{"formula": "F6MgV2", "sg": "C2/m", "xc": "HISS", "remark": "not the ground state", "calculated band gap [eV]": 4.77}